compound & method & remark & vibrational thermal conductivity at 100 K in the Allen–Feldman model [W/m-K] & vibrational thermal conductivity at 150 K in the Allen–Feldman model [W/m-K] & vibrational thermal conductivity at 200 K in the Allen–Feldman model [W/m-K] & vibrational thermal conductivity at 250 K in the Allen–Feldman model [W/m-K] & vibrational thermal conductivity at 400 K in the Allen–Feldman model [W/m-K] & vibrational thermal conductivity at 500 K in the Allen–Feldman model [W/m-K] \\
\hline
Si$_{0.94}$Ca$_{0.06}$O$_x$N$_y$ glass (N/(N+O) = 0.8) & r²SCAN+rVV10 & a learned potential made the glass; this method failed its lab check; its conductivities tend to be low & 0.472 & 0.765 & 0.992 & 1.16 & 1.47 & 1.58 \\